HSEsol gives PdAl (R-3m, #166) an atomic volume of 14 Å³ per atom.
DFT (LDA) predicts that MgZrIrAl (F-43m) has an effective mass of electrons of 1.20 m_e.
DFT (LDA) gives Ta4CoSi (I422) a DOS within ~0.2 eV of E_F of 0.883 states/eV per atom.
WC gives Ni2CuGa (P4/mmm) (+6.75% shear strain between [110] and [001]) a DOS within ~0.2 eV of E_F of 0.324 states/eV per atom.
HSE12 predicts that PbGe (C2/m, #12) (2 GPa) has a computed band gap E_g of 0.0 eV.
DFT (r2SCAN) gives Ga2AlSb3 (Cmc2_1, #36) a computed E_g^dir of 0.736 eV.
DFT (r2SCAN) predicts that Fe2RuAl3 (P4/mmm, #123) (remark: doubtful: it relaxed to a cell whose proportions differ from the given one's by over 8%) has a DOS within ~0.4 eV of E_F of 0.614 states/eV per atom, a spin polarization near the Fermi level of -53.51 %, a max. Γ phonon freq. (computed cell) of 387.1 cm^-1 and a largest on-site spin moment of 2.186 μ_B.
SevenNet-l3i5 (machine-learned potential) gives V3ReW2P6 (P-31m) a transverse sound velocity v_t of the polycrystalline aggregate of 3.093 km s⁻¹ and a Debye temperature derived from elastic moduli of 429.9 K.
DFT (r2SCAN) predicts that AlB4N5 (I-4m2, #119) has a min. optical phonon freq. at Γ (imag. as negative) of 258.0 cm^-1, an average κ_L at 300 K of 242.4 W/m-K, a κ_ph(300 K) perpendicular to the c axis of 296.9 W/m-K and a mean phonon thermal conductivity κ_ph at 300 K, excluding phonon-isotope scattering of 284.2 W/m-K.
DFT-PBEsol predicts that Cu2MnSbS4 (I-42m, #121) has a DOS within ~0.4 eV of E_F of 0.332 states/eV per atom, a spin polarization near the Fermi level of 54.36 %, a G_VRH of 7.25 GPa, a Young's modulus E in the Hill approximation of 21.04 GPa, an elastic stiffness coefficient c11 of 92.15 GPa and an elastic stiffness coefficient c12 of 71.10 GPa.
hybrid DFT (HSE06) gives ZrTa2W3 (P4/mmm, #123) an atomic volume of 17 Å³ per atom.
DFT-PBEsol gives MgHg3Te4 (R3m) a ΔH_f of -0.3 eV per atom.